First-principles data

Calculations on tetragonal ScPd₂LiTe₂ [I4̄2d, #122] with r2SCAN+rVV10 yield a computed VBM–CBM gap of 0.45 eV.

With HSE06 hybrid DFT, we obtain for trigonal FeSi₁₅H₁₄ [P3, #143] a computed VBM–CBM gap of 2.09 eV.

Calculations on monoclinic TaAuNa₂O₄ [C2/c, #15] with HSE06 hybrid DFT yield a computed VBM–CBM gap of 3.07 eV.

With HSE06 hybrid DFT, we obtain for EuHg7GaP15 [Cm] a computed VBM–CBM gap of 0.00 eV.

Calculations on tetragonal yttrium oxytelluride (Y₂O₂Te) [I4/mmm, #139] with HSE06 hybrid DFT yield a computed VBM–CBM gap of 1.64 eV.

Calculations on orthorhombic tantalum oxide phosphate (TaO(PO₄)) [Pnma, #62] with r2SCAN meta-GGA yield a computed VBM–CBM gap of 4.28 eV.

With HSE06 with spin-orbit coupling, we obtain for cubic AuCu₃I₄ [P4̄3m, #215] a computed VBM–CBM gap of 1.79 eV.

Calculations on BeAl2Si34C36 [Cm] with HSE06 hybrid DFT yield a computed VBM–CBM gap of 2.98 eV.

Calculations on orthorhombic TiNa₂N₂ [Ibam, #72] with GW (G0W0@r2SCAN) yield a computed VBM–CBM gap of 3.41 eV.

With HSE06 hybrid DFT, we obtain for tetragonal Mg₄K₂Cs₃F₁₃ [I4/mmm, #139] a computed VBM–CBM gap of 8.66 eV.

With DD-r2SCANH with spin-orbit coupling, we obtain for monoclinic Ge₃SiO₈ [P2₁/c, #14] a computed VBM–CBM gap of 5.85 eV.

Calculations on orthorhombic V₂CdO₅ [Cmcm, #63] with r2SCAN meta-GGA yield a computed VBM–CBM gap of 1.47 eV.